First-principles data

r2SCAN+U gives rhombohedral ZnMoF6 (space group R-3, #148) an electron mass (along c) of 19 m_e.
DFT (r2SCAN) gives orthorhombic TlNiPaS3 (space group Cmcm, #63) an electron mass (along a) of 4.2 m_e, an electron mass (along c) of 13 m_e and an electron mass (along b) of 21 m_e.
DFT (r2SCAN) predicts that IrPSe (space group Pmn21) has an electron mass (along c) of 0.45 m_e, an electron mass (along b) of 0.65 m_e and an electron mass (along a) of 0.78 m_e.
DFT (r2SCAN) gives rhombohedral calcium zirconium oxide (CaZrO3) (space group R-3c, #167) an electron mass (in the ab plane) of 0.83 m_e and an electron mass (along c) of 0.96 m_e.
DFT (r2SCAN) predicts that BaPoO3 (space group P21/m) has an electron mass (along b) of 0.74 m_e, an electron mass (at 4° from a) of 0.89 m_e and an electron mass (at 4° from the normal to the ab plane) of 10 m_e.
r2SCAN+U+rVV10 predicts that MgCoBr4 (space group C2/m) has an electron mass (along b) of 16 m_e.
DFT (r2SCAN) predicts that Sr2GdOsO6 (space group P21/c) has an electron mass (at 2° from the normal to the ab plane) of 0.56 m_e, an electron mass (along b) of 1.1 m_e and an electron mass (at 2° from a) of 1.1 m_e.
r2SCAN+rVV10 predicts that trigonal RbLi2AcSb2 (space group P-3m1, #164) has an electron mass (in the ab plane) of 0.47 m_e and an electron mass (along c) of 16 m_e.
DFT (r2SCAN) gives orthorhombic NH4LiBeF4 (space group Pna2_1, #33) an electron mass (along c) of 0.64 m_e, an electron mass (along b) of 0.65 m_e and an electron mass (along a) of 0.68 m_e.
r2SCAN+U predicts that orthorhombic manganese sulphate (MnSO4) (space group Pmn2_1, #31) has an electron mass (along a) of 0.54 m_e, an electron mass (along c) of 0.54 m_e and an electron mass (along b) of 0.59 m_e.
DFT (r2SCAN) gives AgCuHfSe3 (space group Cmcm) an electron mass (along a) of 0.29 m_e, an electron mass (along b) of 0.50 m_e and an electron mass (along c) of 2.5 m_e.
DFT (r2SCAN) gives monoclinic UTiO5 (space group C2/c, #15) an electron mass (along c) of 7.1 m_e and an electron mass (along b) of 7.2 m_e.
DFT (r2SCAN) predicts that orthorhombic Na2LiRhH4 (space group Cmcm, #63) has an electron mass (along a) of 0.15 m_e, an electron mass (along b) of 0.86 m_e and an electron mass (along c) of 1.2 m_e.
DFT (r2SCAN) gives Zn2P2O7 (space group P-1) an electron mass (at 10° from [110]) of 0.41 m_e, an electron mass (at 11° from [101]) of 0.44 m_e and an electron mass (at 11° from [1−1−1]) of 0.49 m_e.
DFT (r2SCAN) predicts that monoclinic AlAs3O9 (space group Cc, #9) has an electron mass (along b) of 0.51 m_e, an electron mass (along [10−1]) of 0.54 m_e and an electron mass (at 21° from the normal to the ab plane) of 0.58 m_e.
r2SCAN+U+rVV10 predicts that tetragonal Cs2CuMnI6 (space group I4/mmm, #139) has an electron mass (in the ab plane) of 0.61 m_e and an electron mass (along c) of 16 m_e.